First-principles data

With r²SCAN, we obtain for monoclinic Hf₃Zn₄Ga₂ (C2/m) a perceptual lightness L* of 75, a CIELAB a* of -1, a colour coordinate b* of 6 and a C* (CIELAB color) of 6.
Calculations on orthorhombic WRu₅ (Amm2) with r²SCAN yield a perceptual lightness L* of 85, a CIELAB a* of 0.00, a colour coordinate b* of -1 and a C* (CIELAB color) of 1.
With r²SCAN, we obtain for tetragonal YRuRhGa₂ (I4̄m2) a perceptual lightness L* of 78, a CIELAB a* of -2, a colour coordinate b* of 9 and a C* (CIELAB color) of 9.
Calculations on rhombohedral CuGaSn (R3̄m) with r²SCAN yield a perceptual lightness L* of 92, a CIELAB a* of 0.00, a colour coordinate b* of 0.00 and a C* (CIELAB color) of 0.00.
Calculations on tetragonal ZrPtZn₅ (P4/mmm) with r²SCAN yield a perceptual lightness L* of 76, a CIELAB a* of -3, a colour coordinate b* of 4 and a C* (CIELAB color) of 5.
Calculations on TiRuPtCu (Pmmm) with r²SCAN yield a perceptual lightness L* of 85, a CIELAB a* of -2, a colour coordinate b* of -1 and a C* (CIELAB color) of 2.
With r²SCAN, we obtain for hexagonal La₃Pd₂CuAl₃ (P6̄2m) a perceptual lightness L* of 81, a CIELAB a* of -2, a colour coordinate b* of 5 and a C* (CIELAB color) of 5.
With r²SCAN, we obtain for monoclinic ordered IrGe₀.₅Si₀.₅ (P2₁/m) a perceptual lightness L* of 69, a CIELAB a* of -2, a colour coordinate b* of -4 and a C* (CIELAB color) of 4.